Formula  Space group  System  Theory  Remark  Result
cesium cerium oxide (CsCeO₂)  P4/mmm, #123  +2% strain along the [001] axis, no transverse cell relaxation  r2SCAN meta-GGA  -  average vF 1.290 10⁵ m/s; largest atomic spin magnetic moment 0.504 μB
GaInNSb  P3m1, #156  biaxially strained by -0.5% in the (0001) plane  DFT-LDA  doubtful  average vF 4.448 10⁵ m/s
CaCdSn2  P4/mmm  -  LAK  doubtful  average vF 7.497 10⁵ m/s
intermetallic Ta₂PtCu  P4/mmm, #123  -  LDA (VWN)  doubtful  average vF 3.585 10⁵ m/s
AlB2-type holmium diboride  -  biaxially strained by -2% in the (0001) plane  DFT (PBE)  -  average vF 2.542 10⁵ m/s; largest atomic spin magnetic moment 3.767 μB; E_strain 11.18 meV per atom; half-trace of the in-plane stress tensor (compression negative) -7.602 GPa
copper tin oxide (CuSnO₂)  P4mm, #99  -  LDA+U  -  average vF 3.492 10⁵ m/s
MoC  P63/mmc  -  DFT-LDA  doubtful  average vF 3.686 10⁵ m/s
silver indium selenide (AgInSe₂)  P4/mmm, #123  using the AgBiSe₂ cell parameters  DFT (PBE)  doubtful  average vF 6.438 10⁵ m/s
magnesium (Mg)  Im3̄m, #229  -  DFT-LDA  doubtful  average vF 11.47 10⁵ m/s
OsO3  Pm-3m  -  r2SCAN meta-GGA  -  average vF 7.413 10⁵ m/s; isotropic shear modulus μ (Hill approximation) 127.2 GPa; Hill-averaged Young's modulus 327.7 GPa; stiffness matrix element C11 620.3 GPa; stiffness matrix element C12 75.51 GPa; stiffness matrix element C44 72.16 GPa
barium arsenide (BaAs₂)  P6/mmm, #191  using the BaSi₂ cell parameters  TPSS  doubtful  average vF 7.047 10⁵ m/s
intermetallic AlW₃  Fm3̄m, #225  -  PW91  doubtful  average vF 4.456 10⁵ m/s
Zn2HgSn  Cm  -  vdW-DF2  doubtful  average vF 9.452 10⁵ m/s
In2NAs  R3m  +3% biaxial strain in the (11-20) plane, other dimensions held  optB88-vdW  doubtful  average vF 3.351 10⁵ m/s
intermetallic Co₂Ir  I4/mmm, #139  -  DFT (PBE)  not the ground state  average vF 3.010 10⁵ m/s; spin polarisation of the electronic states near the Fermi level -11.75 %; largest atomic spin magnetic moment 1.537 μB; unscreened plasma energy averaged over polarisation directions 6.348 eV; intraband plasma energy for polarisation parallel to the basal plane 6.596 eV; intraband plasma energy for polarisation parallel to the c axis 5.821 eV
CdGePBi  R3m  -  DFT (PBEsol)  -  average vF 8.824 10⁵ m/s